DFT results

ZnIrZr2 in P2_1/m, #11 / r2SCAN / N(E) within ~0.2 eV of EF: 0.468 states/eV per atom
TiHf2C3 in P-3m1, #164 / BEEF-vdW / N(E) within ~0.4 eV of EF: 0.160 states/eV per atom
PtZrSe2Te2 in P-3m1, #164 / r2SCAN / N(E) within ~0.4 eV of EF: 0.284 states/eV per atom
Sr2HfS4 in Pbam, (100) surface, 10.9 Å film / rev-vdW-DF2 / CBM depth below vacuum: 4.03 eV